DFT results

N12 predicts that the Au_Fe defect in FeNi5 [#38] (substituted fraction x = 1/6) (remark: doubtful: it includes the strain energy of another functional's geometry) has a substitution energy of 0.8 eV.

HSE06 hybrid DFT gives a (100)-oriented FeOPdTe surface [#129] (5.8 Å thick film) (remark: doubtful: it includes the strain energy of another functional's geometry) a surface energy of 0.5 J/m2.

r2SCAN meta-GGA gives Pd5Pt [#12] a lattice constant a of 4.794 Å, a lattice constant b of 8.299 Å and a lattice constant c of 4.786 Å.

HSE06 hybrid DFT gives AgAu5Sc6 [#65] (remark: doubtful: it includes the strain energy of another functional's geometry) a formation energy of -0.8 eV/atom.

SevenNet-0 (machine-learned potential) predicts that NO5Sc5 [#12] has a shear modulus (Hill average) of 71.61 GPa, a Young's modulus (Hill average) of 184.4 GPa, a Poisson's ratio (Hill average) of 0.287, a longitudinal speed of sound in a polycrystal of 7.701 km/s, a transverse speed of sound in a polycrystal of 4.207 km/s and an elastic Debye temperature of 611.9 K.

DFT (PBEsol) predicts that ordered HgS0.4Te0.6 [#119] has a lowest optical phonon at the zone centre (negative if imaginary) of 12.99 cm⁻¹.

MACE-MPA-0 (machine-learned potential) predicts that V9Cu [Cmmm] (remark: without LO-TO splitting) has a highest zone-center phonon frequency of 261 cm-1.

HISS predicts that the neutral W_Sn defect (site 2 of 2) in Pd12Sn3W [#123] (32-site supercell) has a density of states within about 0.4 eV of the Fermi level of 0.515 states/eV per atom.

r2SCAN meta-GGA gives the Pd_Ni defect in HfNi4Pt [#216] (substituted fraction x = 1/16) a density of states within about 0.4 eV of the Fermi level of 1.011 states/eV per atom.

HISS predicts that the (001) surface of LiPoO2Br [P21/m] (21.5 Å film) (remark: doubtful: it includes the strain energy of another functional's geometry) has a surface energy of 0.9 J/m2.

WC predicts that Cu3Ga3HfTi2 [#38] has a density of states within about 0.4 eV of the Fermi level of 0.555 states/eV per atom.

r2SCAN meta-GGA predicts that a sheet of Pt3TeS4Se has a calculated widest gap near the Fermi level of 1.710 eV and a calculated gap between filled and empty levels of 1.710 eV.

DFT (PBEsol) predicts that Sn substituting for Sb (next to 3 Ag) in Ba2AgAuSb2 [P-6m2] (1 in 8) has a density of states within about 0.4 eV of the Fermi level of 0.260 states/eV per atom.

r2SCAN meta-GGA gives a (010)-oriented AgAl6Cu2Ni surface [#8] (8.2 Å thick film) a mean distance to the nearest neighbour of 2.444 Å, a distance between the film's outermost nuclei of 6.464 Å and a shortest distance between two atoms of 2.301 Å.

DFT (PBEsol) predicts that AlNi3Ta2 [#194] has an elastic constant C33 of 400.8 GPa, an elastic constant C44 of 87.13 GPa, a Poisson's ratio (Hill average) of 0.289, a longitudinal speed of sound in a polycrystal of 5.515 km/s, a transverse speed of sound in a polycrystal of 3.006 km/s and an elastic Debye temperature of 424.1 K.

DFT (PBEsol) gives CoO5SrTe [#15] (remark: without LO-TO splitting) a highest zone-center phonon frequency of 620 cm-1.

r2SCAN meta-GGA predicts that B2HgO6Sn [#148] has an elastic constant C33 of 146.1 GPa, an elastic constant C44 of 23.67 GPa, a Poisson's ratio (Hill average) of 0.367, a longitudinal speed of sound in a polycrystal of 5.543 km/s, a transverse speed of sound in a polycrystal of 2.542 km/s and an elastic Debye temperature of 382.2 K.

HSE06 hybrid DFT predicts that the Fe_Cr defect in CrMoN4Ti2 [#156] (substituted fraction x = 1/4) has a density of states within about 0.4 eV of the Fermi level of 0.250 states/eV per atom, a spin polarisation near the Fermi level of -0.40 %, a net spin moment of the cell of 9.194 μB and a largest spin moment on one atom of 3.521 μB.

HSE12s predicts that a (100)-oriented film of Al2HfTi2 (film thickness ~7 Å, plane indexed on the ordered lattice, Ga replacing the outermost Al atoms) has a density of states within about 0.2 eV of the Fermi level of 0.747 states/eV per atom.

r2SCAN+D3(BJ) gives the neutral V_In defect (site 3 of 6) in As2GaIn6P5 [#8] (42-atom supercell, elemental reference states) (remark: doubtful) a formation energy of 3.5 eV.

MACE-MPA-0 (machine-learned potential) predicts that PdPt2Ti2 [#127] has a formation energy of -0.8 eV/atom.

HSE06 hybrid DFT gives CdISbSe2 [#12] a calculated widest gap near the Fermi level of 1.748 eV and a calculated gap between filled and empty levels of 1.748 eV.

DFT (PBEsol) predicts that a (100)-oriented film of Mn2Pt5Zn (~8 Å thick ({110} of the parent cubic lattice), outermost Mn replaced by Fe) has a density of states within about 0.2 eV of the Fermi level of 0.713 states/eV per atom, a spin polarisation near the Fermi level of 0.17 % and a largest spin moment on one atom of 3.740 μB.

r2SCAN meta-GGA predicts that Cd2Hg8S5Se5 [#8] has a formation energy of -0.3 eV/atom.

DFT (PBEsol) predicts that a (110)-oriented InScSe3Zn surface [#63] (7.5 Å thick film) has an ionization energy of 5.3 eV.

DFT (PBEsol) predicts that the Er_Cd defect in ilmenite cadmium metastannate (substituted fraction x = 1/8) (remark: doubtful) has a net spin moment of the cell of 2.643 μB and a largest spin moment on one atom of 2.646 μB.

SCAN+rVV10 predicts that the neutral Au_Zr defect (13-fold site) in AuSn2Zr6 [#157] (27-atom supercell, elemental reference states) (remark: doubtful: it includes the strain energy of another functional's geometry) has a formation energy of 1.4 eV.

PET-OMat-S (machine-learned potential) gives the neutral V_Mn defect in rubidium trichloromanganate [#221] (40-atom supercell, elemental reference states) a formation energy of 1.2 eV.

r2SCAN-L gives a neutral Hf vacancy (site 2 of 2) in YHf3N4 [P63/mmc] (48-atom cell) a density of states within about 0.4 eV of the Fermi level of 0.258 states/eV per atom.

optB88-vdW gives the Bi_Ca defect in As2Ca2Sr [#164] (substituted fraction x = 1/12) (remark: doubtful: the moment doesn't fit the electron count, so bands are partly filled on this k-mesh) a net spin moment of the cell of 0.612 μB and a largest spin moment on one atom of 0.122 μB.

PET-OMat-S (machine-learned potential) gives SeSi2TeZr2 [#99] a formation energy of -0.9 eV/atom.

DFT-LDA predicts that a (110)-oriented film of AlAu2 (with a thickness of about 10 Å) has a density of states within about 0.2 eV of the Fermi level of 0.251 states/eV per atom.